First-principles data

Compound	System	Theory	Remark	Calculated mean energy of the second-lowest majority-spin Sb p level in the gap (above the valence band edge) [eV]	Calculated bottom of the second-lowest majority-spin Sb p level in the gap (above the valence band edge) [eV]	Calculated top of the second-lowest majority-spin Sb p level in the gap (above the valence band edge) [eV]	Filling of the second-lowest majority-spin Sb p level in the gap [%]	Share on Sb of the second-lowest majority-spin Sb p level in the gap [%]
Sb-substituted 4H-SiC (P63mc, 6.25% of C atoms replaced, dopant density 3.0×10²¹ cm⁻³)	periodic array of neutral dopants, site beside 4 Si (hexagonal), at the undoped r2SCAN lattice, site symmetry 3m, no spin-orbit coupling	LAK on r2SCAN geometries	not checked against measurements; another form is close in energy, and other methods may prefer it; the valence band edge is ill-defined	1.15	0.640	1.87	100	43